Simulation summary

With r2SCAN with HSE06 band edges, we obtain for a Fe-on-Ti substitution in rhombohedral barium titanate (remark: this method missed its lab check on levels) a zero phonon line (electron capture at charge +1) of 2.57 eV, a relaxation energy (electron capture at charge +1) of 1.10 eV, a mean phonon energy (electron capture at charge +1) of 67 meV, a lower bound on the Huang Rhys factor (electron capture at charge +1) of 16.6, a classical barrier to nonradiative capture (electron capture at charge +1) of 0.49 eV and an emission width at 300 K (electron capture at charge +1) of 0.69 eV.
With HSE, we obtain for an interstitial Pt atom in ordered Mg0.75Cd0.25Te in No. 215 (ordered phase of the alloy) (remark: a lower state may be missing; this method missed its lab check on levels) a zero phonon line (electron capture at charge +1) of 2.11 eV, a relaxation energy (electron capture at charge +1) of 0.40 eV, a mean phonon energy (electron capture at charge +1) of 21 meV, a lower bound on the Huang Rhys factor (electron capture at charge +1) of 19.1, a classical barrier to nonradiative capture (electron capture at charge +1) of 1.82 eV and an emission peak if radiative (electron capture at charge +1) of 1.71 eV.
With HSE, we obtain for a vanadium-on-Al substitution in zincblende aluminum phosphide (remark: this method missed its lab check on levels) a zero phonon line (hole capture at charge -1) of 2.05 eV, a relaxation energy (hole capture at charge -1) of 0.22 eV, a mean phonon energy (hole capture at charge -1) of 44 meV, a lower bound on the Huang Rhys factor (hole capture at charge -1) of 5.1, a classical barrier to nonradiative capture (hole capture at charge -1) of 3.78 eV and an emission peak if radiative (hole capture at charge -1) of 1.83 eV.
With r2SCAN with HSE06 band edges, we obtain for an Au-on-La substitution in rhombohedral perovskite lanthanum aluminate (remark: a lower state may be missing) a zero phonon line (electron capture at charge 0) of 3.57 eV, a relaxation energy (electron capture at charge 0) of 1.46 eV, a mean phonon energy (electron capture at charge 0) of 59 meV, a classical barrier to nonradiative capture (electron capture at charge 0) of 0.76 eV and an emission width at 300 K (electron capture at charge 0) of 0.77 eV.
With DD-RSH-CAM, we obtain for Pt on Ga's site in zinc-blende GaP in F-43m a zero phonon line (electron capture at charge 0) of 1.43 eV, a relaxation energy (electron capture at charge 0) of 0.15 eV, a mean phonon energy (electron capture at charge 0) of 36 meV, a lower bound on the Huang Rhys factor (electron capture at charge 0) of 4.2, a classical barrier to nonradiative capture (electron capture at charge 0) of 2.67 eV and an emission peak if radiative (electron capture at charge 0) of 1.28 eV.
Calculations on interstitial Co in B-Nb2O5 in C2/c with r2SCAN with HSE06 band edges (remark: a lower state may be missing) yield a zero phonon line (electron capture at charge +4) of 2.98 eV, a relaxation energy (electron capture at charge +4) of 0.73 eV, a mean phonon energy (electron capture at charge +4) of 66 meV, a lower bound on the Huang Rhys factor (electron capture at charge +4) of 10.9, a classical barrier to nonradiative capture (electron capture at charge +4) of 1.75 eV and an emission width at 300 K (electron capture at charge +4) of 0.56 eV.
Calculations on a B-on-P substitution in ordered In0.25Al0.75P in No. 215 (ordered phase of the alloy) with HSE yield a zero phonon line (electron capture at charge -1) of 1.24 eV, a relaxation energy (electron capture at charge -1) of 0.30 eV, a mean phonon energy (electron capture at charge -1) of 42 meV, a lower bound on the Huang Rhys factor (electron capture at charge -1) of 7.3, a classical barrier to nonradiative capture (electron capture at charge -1) of 0.73 eV and an emission peak if radiative (electron capture at charge -1) of 0.94 eV.
With HSE, we obtain for a vanadium-on-Ga substitution in ordered Ga0.125Al0.875N in No. 8 (ordered phase of the alloy) (remark: this method missed its lab check on levels) a zero phonon line (electron capture at charge +1) of 2.98 eV, a relaxation energy (electron capture at charge +1) of 0.83 eV, a mean phonon energy (electron capture at charge +1) of 95 meV, a lower bound on the Huang Rhys factor (electron capture at charge +1) of 8.7, a classical barrier to nonradiative capture (electron capture at charge +1) of 1.39 eV and an emission peak if radiative (electron capture at charge +1) of 2.15 eV.
Calculations on a Bi-on-Al substitution in ordered In0.25Al0.75As in No. 215 (ordered phase of the alloy) with DD-RSH-CAM yield a zero phonon line (electron capture at charge +1) of 1.23 eV, a relaxation energy (electron capture at charge +1) of 0.13 eV, a mean phonon energy (electron capture at charge +1) of 33 meV, a lower bound on the Huang Rhys factor (electron capture at charge +1) of 3.9, a classical barrier to nonradiative capture (electron capture at charge +1) of 2.40 eV and an emission peak if radiative (electron capture at charge +1) of 1.11 eV.
Calculations on Gd on Mo's site in 2H-MoTe2 in P63/mmc with HSE (remark: the carriers may be the host's own; not checked against measurements) yield a zero phonon line (electron capture at charge 0) of 0.82 eV, a relaxation energy (electron capture at charge 0) of 0.08 eV, an emission peak if radiative (electron capture at charge 0) of 0.74 eV and an emission width at 300 K (electron capture at charge 0) of 0.15 eV.
With r2SCAN with HSE06 band edges + a polaron self-interaction correction, we obtain for a Ga-on-Si substitution in zircon (ZrSiO4) (remark: this method missed its lab check on levels) a zero phonon line (electron capture at charge 0) of 5.39 eV, a relaxation energy (electron capture at charge 0) of 1.17 eV, a mean phonon energy (electron capture at charge 0) of 57 meV, a lower bound on the Huang Rhys factor (electron capture at charge 0) of 20.5, a classical barrier to nonradiative capture (electron capture at charge 0) of 3.81 eV and an emission width at 300 K (electron capture at charge 0) of 0.68 eV.
With DD-RSH-CAM, we obtain for an interstitial W atom in ordered AlSb0.5As0.5 in No. 115 (ordered phase of the alloy) (remark: a lower state may be missing; this method missed its lab check on levels) a zero phonon line (hole capture at charge 0) of 0.93 eV, a relaxation energy (hole capture at charge 0) of 0.12 eV, a mean phonon energy (hole capture at charge 0) of 33 meV, a lower bound on the Huang Rhys factor (hole capture at charge 0) of 3.7, a classical barrier to nonradiative capture (hole capture at charge 0) of 1.31 eV and an emission peak if radiative (hole capture at charge 0) of 0.80 eV.
Calculations on interstitial Co in 2H-MoS2 in P63/mmc with DD-RSH-CAM (remark: a lower state may be missing; this method missed its lab check on levels) yield a zero phonon line (electron capture at charge +2) of 0.73 eV and an emission peak if radiative (electron capture at charge +2) of 0.66 eV.
With HSE, we obtain for a Co-on-Hf substitution in hafnium oxide in No. 137 (remark: this method missed its lab check on levels) a zero phonon line (electron capture at charge -1) of 4.24 eV, a relaxation energy (electron capture at charge -1) of 1.25 eV, a mean phonon energy (electron capture at charge -1) of 64 meV, a lower bound on the Huang Rhys factor (electron capture at charge -1) of 19.5, a classical barrier to nonradiative capture (electron capture at charge -1) of 1.79 eV and an emission peak if radiative (electron capture at charge -1) of 2.99 eV.
With DD-RSH-CAM, we obtain for a W-on-Mg substitution in ordered Mg0.5Zn0.5Se in No. 115 (ordered phase of the alloy) a zero phonon line (electron capture at charge +2) of 2.02 eV, a relaxation energy (electron capture at charge +2) of 0.47 eV, a mean phonon energy (electron capture at charge +2) of 24 meV, a lower bound on the Huang Rhys factor (electron capture at charge +2) of 19.6, a classical barrier to nonradiative capture (electron capture at charge +2) of 1.30 eV and an emission peak if radiative (electron capture at charge +2) of 1.56 eV.
Calculations on a Nb-on-B substitution in Al7BN8 in No. 8 (ordered phase of the alloy) with DD-RSH-CAM yield a zero phonon line (electron capture at charge +2) of 3.02 eV, a relaxation energy (electron capture at charge +2) of 0.89 eV, a mean phonon energy (electron capture at charge +2) of 96 meV, a lower bound on the Huang Rhys factor (electron capture at charge +2) of 9.3, a classical barrier to nonradiative capture (electron capture at charge +2) of 1.27 eV and an emission peak if radiative (electron capture at charge +2) of 2.13 eV.